{"formula": "ruthenium aluminide", "sg": "Pm3̄m, no. 221", "case": "freestanding [110]-oriented nanowire, 1.83 nm in diameter,, Al₄₂Ru₄₂ per period, 84 atoms in total", "xc": "r²SCAN", "share of the bulk's bonds lost in the ideal cut (bonds of up to 3.1 Å) [%]": 15, "share of undercoordinated atoms in the ideal cut [%]": 48}
{"formula": "TiAl", "sg": "P4/mmm", "case": "free-standing 1.14 nm diameter [110] nanowire, indices of the four-atom cell, 18 atoms per repeat, as Al9Ti9", "xc": "r²SCAN", "share of the bulk's bonds lost in the ideal cut (bonds of up to 3.37 Å) [%]": 22, "share of undercoordinated atoms in the ideal cut [%]": 67}